Calculations on the (100) surface of ThSb2 in P4/nmm (8.7 Å film) with rev-vdW-DF2 (remark: doubtful: it includes the strain energy of another functional's geometry) yield a surface energy σ of 1.18 J/m².
Calculations on the (010) facet of orthorhombic GaAl2AsSb2 in Imm2 (6.4 Å thick) with rSCAN (remark: doubtful: it includes the strain energy of another functional's geometry) yield a surface energy σ of 0.72 J/m².